Calculated properties

## ZrRhSn in P-62c, interchange of one Rh atom and one Sn atom, charge: 0
r²SCAN results
formation energy of a pair of neighbouring anti-site defects: 2.09 eV

## Sc3AlN in Pm-3m, Al and Sc on each other's sites, charge: 0
r²SCAN results
formation energy of a pair of neighbouring anti-site defects: 4.80 eV

## trilayer nickelate La4Ni3O8, interchange of one La atom and one Ni atom, charge: 0
r2SCAN+U results
remark: ends as another defect, in which an exchanged atom lies far from the site that it was given
formation energy of a pair of neighbouring anti-site defects: 2.68 eV

## BeSiAsP in Cc, interchange of one Be atom and one Si atom, charge: 0
r²SCAN results
formation energy of a pair of neighbouring anti-site defects: 1.03 eV

## Fe6AlSi in P4/mmm, Al and Si on each other's sites, charge: 0
r²SCAN results
formation energy of a pair of neighbouring anti-site defects: 0.05 eV

## monoclinic LaTaO4, interchange of one La atom and one Ta atom, charge: 0
r²SCAN results
formation energy of a pair of neighbouring anti-site defects: 3.19 eV

## Ti3SnO8 in Immm, interchange of one Sn atom and one Ti atom, charge: 0
r²SCAN results
formation energy of a pair of neighbouring anti-site defects: -0.28 eV

## Sc2Zr2N3 in C2/m, interchange of one Sc atom and one Zr atom, charge: 0
r²SCAN results
formation energy of a pair of neighbouring anti-site defects: -0.24 eV

## Sr4AlTaO8 in Cmmm, interchange of one Al atom and one Ta atom, charge: 0
r²SCAN results
formation energy of a pair of neighbouring anti-site defects: 0.60 eV

## Cu7Al in Fm-3m, Al and Cu on each other's sites, charge: 0
r²SCAN results
formation energy of a pair of neighbouring anti-site defects: 0.01 eV

## LaScGe in I4/mmm, interchange of one La atom and one Sc atom, charge: 0
r²SCAN results
formation energy of a pair of neighbouring anti-site defects: 1.65 eV

## beta-Ga2Se3 in Cc, interchange of one Ga atom and one Se atom, charge: 0
r²SCAN results
formation energy of a pair of neighbouring anti-site defects: 3.76 eV